| Crystal | Symmetry | System | lab value | Functional | Remark | Result |
|---|---|---|---|---|---|---|
| Zn₃CdS₂Te₂ | P-4m2 | -1.6% biaxial strain in the (001) plane | - | LDA | - | effective mass of electrons 0.10 mₑ |
| AuK₅O₂I₂ | Pbam | at 4 GPa | - | WC | doubtful: the result may have an error that comes from the set-up or the analysis | harmonic average of the effective mass of holes over crystal directions 3.784 mₑ |
| ordered Sn₀.₅Si₀.₅O₂ | C2/m | - | - | PBEsol | - | mean atomic volume 19.2 Å3/atom |
| ordered GeS₁.₅Te₀.₅ | Ima2 | - | - | PBEsol | - | DOS near E_F (about ±0.4 eV) 0.343 states/eV per atom |
| GdScO3 | P3m1 | - | GdScO3 (perovskite, Pnma): density 6.638 g/cm³ (from unit-cell volume) | PBEsol | - | lattice parameter a 3.553 Å; c-axis lattice parameter 5.690 Å; ρ_calc 6.679 g/cm³; nearest-neighbor distance averaged over all atoms 2.159 Å |
| AlYO₃ (aluminum yttrium oxide) | P3m1 | at 6 GPa | - | HSE06@PBE | - | theoretical minimum direct band gap 5.195 eV |
| MoS₂ (molybdenum sulfide) | - | ultrathin sheet, +1.6% uniaxial strain in its plane, at right angles to a shortest lattice vector, other dimensions held | - | non-SCC DFTB+LJ (tight binding) | - | theoretical minimum direct band gap 1.530 eV |
| monoclinic BiBaO₃ | C2/m | - | - | PBEsol | - | min. NN distance for Bi 2.145 Å |
| sulvanite-type TaCu₃Se₄ | - | - | - | LDA | - | effective mass of electrons 1.03 mₑ |
| ZnHgSSe | P3m1 | -1% biaxial strain in the (11-20) plane | - | Stillinger-Weber (force field) | - | strain energy E_s 1.578 meV atom⁻¹; mean in-plane stress σ_∥ (positive = tensile) -1.075 GPa |
| TaWPt₂Te₈ (tantalum tungsten platinum telluride) | P2/m | - | - | PBEsol | - | average nearest-neighbor distance at the 6-coordinate W site 2.717 Å |
| B2 AlCo | Pm-3m | - | density 6.04 g/cm³ (cubic, theoretical density), a = 2.863 Å (B2) | PBE | - | ρ_calc 6.155 g/cm³; nearest-neighbor distance averaged over all atoms 2.469 Å; lattice parameter a 2.851 Å; average nearest-neighbor distance at the 8-coordinate Co site 2.469 Å |